DFT results

Compound & Symmetry & System & Theory & Volume [Å³ per atom] \\
\hline
Cd$_{2}$Al$_{2}$Se$_{3}$Te$_{2}$ & P$\bar{3}$m1, no. 164 & +3% isotropic strain within the (0001) plane & rev-vdW-DF2 & 28.7 \\